one K atom on free-standing monolayer 1T-HfSe2 with two Se vacancies, one in each face and as close as they can be, where it lands, in a periodic sheet of 46 atoms / HSE06+rVV10 on r²SCAN+rVV10 geometries / highest filled level relative to the vacuum (on the atom's side): -4.14 eV / lowest empty level relative to the vacuum (on the atom's side): -3.87 eV
a-In–Ga–Zn–O with cation ratio In:Ga:Zn = 4:1:1, In atom (bonded to 5 O at 2.00 to 2.51 Å), undefected host, quenched structure no. 3 / r2SCAN (remark: such values missed their lab check, which had only other elements; a learned potential made the glass) / quadrupole coupling C_Q of ¹¹⁵In: -380 MHz / field-gradient asymmetry η: 0.53
neutral In atom interacting with a neutral Re atom in vacuum, lowest-energy state found, with respect to the isolated atoms / scalar-relativistic r²SCAN (remark: not checked against measurements) / interaction energy (0.4 Å apart): 8130.4 eV / interaction energy (0.45 Å apart): 5616.2 eV / interaction energy (0.5 Å apart): 3996.7 eV / interaction energy (0.6 Å apart): 2178.5 eV / interaction energy (0.7 Å apart): 1248.0 eV / interaction energy (0.8 Å apart): 731.4 eV
clean monoclinic HfO2(-111), ordered monolayer of the phosphonic acid C18H39O3P (R-PO(OH)2 → RPO3H* + H*, R = octadecyl, H* on a surface anion) / optB88-vdW on rev-vdW-DF2 geometries (remark: this kind of calculation missed its lab check; at one density or more, a proton has passed between the heads, so the equation gives their average form; at one density or more, protons moved, so the layer isn't quite the equation's product) / packing density with the lowest energy per molecule (out of 2.29 and 4.58): 2.29 molecules/nm²
tetragonal HfSiO4 in I41/amd, substitutional B on the Si site, charge 0, spin 1/2, about Cs symmetry, nucleus: Hf with 8 O at 2.06 to 2.30 Å, 2.3 Å from the atom with the most spin / r²SCAN on HSE06 geometries / net spin on the atom (in its Voronoi cell): -0.007 electrons
amorphous form of InGaZnO4, O atom (bonded to 1 In and 3 Zn; 3.26 Å from the defect) at interstitial H (charge +1; as a hydroxyl; nearest metals Ga at 2.4 Å, Zn at 2.5 Å, Zn at 2.7 Å, Zn at 2.8 Å and Ga at 3.0 Å) / r2SCAN (remark: not checked against measurements; a learned potential made the glass; without the cell's charged background, about 0.2 eV higher per unit of positive charge; with the core hole its sign may differ) / initial-state O 1s binding-energy shift (relative to its element's mean in the defect-free film): -0.34 eV / initial-state O 1s binding-energy shift (relative to the same atom without the defect): 0.31 eV
orthorhombic NiSi in Pnma, Ni antisite on the Si site / PBEsol + dilute-defect thermodynamics with r²SCAN vibrations (remark: not checked against measurements) / log10 of the equilibrium concentration per lattice site at 400 °C (stoichiometric crystal): -13.2 / log10 of the equilibrium concentration per lattice site at 400 °C (0.2 at.% excess Ni): -2.7 / log10 of the equilibrium concentration per lattice site at 400 °C (0.2 at.% excess Si): -25.4
silicon (100)-(2×1) with a single hydrogen on each dimer atom, etch step (*Ge)2(*SiH)SiH + H2O2(g) → (*Ge)(*SiH)SiH(OH) + *Ge(OH) (H2O2 breaking the Si-Ge back bond; Ge in place of two of the site's Si neighbours), cell area 1.18 nm² / r²SCAN+rVV10 (remark: a structure isn't fully relaxed) / Si-O distance at the transition state (a bond that the reaction forms): 1.91 Å / Ge-O distance at the transition state (a bond that the reaction forms): 3.10 Å / O-O distance at the transition state (a bond that the reaction breaks): 1.77 Å / Si-Ge distance at the transition state (a bond that the reaction breaks): 2.43 Å / lower bound on the transition state's imaginary frequency: 339 cm-1